formula & space group & system & functional & remark & result \\
\hline
gaseous MoO2(OH) & - & name: hydroxodioxomolybdenum & binary-encounter-Bethe (BEB) theory on G0W0 levels//ωB97X-D3(BJ) & not checked against measurements & peak electron-impact total ionization cross section (TICS) 9.71 Å²; electron kinetic energy at the ionisation cross-section peak (E$_{peak}$) 91 eV \\
Ir(111) surface with a 1/4 ML (2×2) oxygen overlayer in fcc hollow sites & - & C atom (bonded to 3 H and N; one of 6 alike) of intact adsorbed SiH(NMe2)3, θ = 0.98 nm⁻² & PBEsol ΔSCF on r2SCAN+rVV10 geometries & not checked against measurements; at best metastable, as a reacted form is lower & ΔBE(C 1s) vs. C bonded to 3 H and N in SiH(NMe2)3(g) (adsorbate-free surface work function added) -0.24 eV \\
S-substituted reconstructed clean monoclinic HfO$_2$(001), with 8.5 S per nm² on O sites & - & recoil ejection of Hf from the surface, Hf kicked along the outward surface normal with 14.1 eV, bonded by 2 Hf-O and 4 Hf-S bonds, 1.38 Å beneath the topmost atom, 1.06 nm² supercell, T = 0 K, single trajectory & r2SCAN molecular dynamics & may be off, as the trajectory didn't conserve energy well & potential energy gain after 14.71 fs 1.78 eV; potential energy gain after 27.79 fs 2.73 eV; potential energy gain after 45.26 fs 3.88 eV; potential energy gain after 63.25 fs 5.56 eV; potential energy gain after 81.25 fs 6.54 eV; potential energy gain after 102.25 fs 7.58 eV \\
amorphous InGaZnO_x (In/Ga/Zn molar ratio 1/3/2) & - & O atom (bonded to 1 In, 1 Ga and 2 Zn; 3.81 Å from the defect) at an O vacancy holding two H (charge +2; as one H on metal and a hydroxyl; the missing O was bonded to 2 Ga and 2 Zn; nearest metals Zn at 1.5 Å, Ga at 1.9 Å, Zn at 2.2 Å, Ga at 2.3 Å and Ga at 3.3 Å) & LAK on r2SCAN geometries & such values missed their lab check; a learned potential made the glass & electric quadrupole coupling constant C_Q of the O-17 nucleus 2.58 MHz \\
(2×1) Ge(100) with H on every dimer atom, one each, after 4.7 nm⁻² of the H is displaced by Br & - & removal of one surface atom as GeBr(g), surface area of 1.28 nm² per cell & RPBE//r2SCAN+rVV10 & not checked against measurements; an upper bound & E$_{removal}$ (easiest site found, any ligands from the surface) 3.25 eV \\
reaction Pt(CH2CHCH2)2* → Pt(CH2CHCH2)(CH2CHCH)* + H* on Si-terminated PtSi(011) (axes b < a < c) precovered with 3.8 CH3 per nm² & - & in-plane cell area 1.58 nm² & harmonic transition-state theory on rev-vdW-DF2 & this method missed its lab check on clean surfaces' barriers; the barrier may be too high, as the path starts above the reactants' lowest state; the layer rearranges into a higher form than its reference, and a lower one may exist; the barrier may be too low, as DFT didn't follow the whole path; may be too fast, as any rise to the separated fragments isn't counted & log10 of the probability of reaction per impinging gas molecule at 300 °C, provided the layer does not block it 0.0 \\
bare MgO(100) & - & C atom (bonded to 3 H and C; one of 3 alike) of intact adsorbed GaEt3, coverage 0.71 per nm² & PBEsol ΔSCF on r2SCAN+rVV10 geometries & its lab check passed, but had no case like this & binding energy E$_b$ of the carbon 1s level with respect to the vacuum level of the surface without adsorbates (calibrated to one measured line) 289.13 eV \\
amorphous InGaZnO_x (In/Ga/Zn molar ratio 3/2/1) & - & O atom (bonded to 2 In and 1 Ga; 3.09 Å from the defect) at an O vacancy holding one H (charge +1; as H on metal; the missing O was bonded to 1 In, 1 Ga and 2 Zn; nearest metals In at 2.0 Å, Zn at 2.1 Å, Zn at 2.3 Å, Ga at 2.5 Å and In at 3.6 Å) & r2SCAN & such values missed their lab check; a learned potential made the glass; includes a lasting rearrangement of the glass & electric quadrupole coupling constant C_Q of the O-17 nucleus 3.82 MHz; η$_Q$ 0.17 \\
MgZn7Se8 & F-43m & C on Mg's site, an ordered alloy & r2SCAN with HSE06 band edges & a further charge may be stable & maximum stable charge state 2 e; lowest stable defect charge state 0.00 e \\
aqueous cleavage of the Si-Si bond of SiH(OSiH3)2-SiH3 (a cluster model of silicon's native oxide) by water (helped by NH3) & - & 1 M etchant, 3 more waters treated explicitly, associative channel, distinct from the lowest-lying path found & PBE0-D3(BJ)/SMD//B3LYP-D4 & this method missed its lab check & Gibbs free energy barrier at 25 °C (largest rise from the reactants or any preceding minimum) 52.5 kJ/mol \\
diffusion of the B interstitial or interstitialcy along the Σ3 (111)[1-10] symmetric tilt grain boundary in diamond-cubic Si & - & charge state 0 & PBEsol & not checked against measurements; a filled level lies in the conduction band, so the defect's own charge may not be the cell's & activation energy for migration along [1$\bar{1}$0] 0.94 eV; activation energy for migration along [11$\bar{2}$] 0.94 eV; lowest activation energy for migration along the boundary minus that in the bulk 0.22 eV; migration barrier in the easiest direction minus the bulk's, plus the segregation energy -0.02 eV \\
a-GaZnO (Ga:Zn = 1:1) & - & O atom (bonded to 3 Zn at 1.90 to 1.93 Å), sample 6, generated by quenching, no defect introduced & LAK on r2SCAN geometries & such values missed their lab check; a learned potential made the glass & electric quadrupole coupling constant C_Q of the O-17 nucleus 3.14 MHz \\
a-GaZnO (Ga:Zn = 1:5) & - & Zn atom (bonded to 4 O; 2.53 Å from the defect) at interstitial H (charge -1; as a hydroxyl; nearest metals Zn at 2.4 Å, Zn at 2.5 Å, Zn at 2.6 Å, Zn at 2.6 Å and Zn at 2.8 Å) & r2SCAN & such values missed their lab check; a learned potential made the glass; it may ionize in a larger cell; metals trap two of the electrons, and in HSE06 such forms are almost never as stable as charge +1; includes a lasting rearrangement of the glass & C_Q(⁶⁷Zn) 26.1 MHz; η$_Q$ 0.32 \\
cleavage of the Si–Si bond in the Si cluster model SiF$_3$-SiH$_2$SiH$_3$ by aqueous OH⁻ & - & 3 extra explicit H2O, [etchant] = 1 M, associative pathway & r2SCAN-D4/SMD//B3LYP-D4 & this method missed its lab check; the change with temperature is unreliable & decadic logarithm of the Eyring–Polanyi rate per bond in s⁻¹ at 80 °C with etchant at 1 mol dm⁻³ 4.0 \\
m-ZrO$_2$ & - & La-N pair (LaZr–NO), charge +3, spin 1/2, on the O site with 3 Zr at a mean 2.09 Å, about C1 symmetry, nucleus: Zr with 7 O at 2.04 to 2.44 Å, 3.41 Å from the atom with the most spin & DD-PBE0 on HSE06 geometries & the isotropic part lacks core polarization & Zr-91 spin-dipolar hyperfine constant A$_{dip}$ (A∥ = A$_{iso}$ + 2A_dip) -1.64 MHz \\
CH$_3$CNCH* → CH$_2$CNCH* + H* on Co/Si-terminated CoSi$_2$(110) & - & - & RPBE//rev-vdW-DF2 & - & forward activation barrier from the adsorbed reactant 0.92 eV \\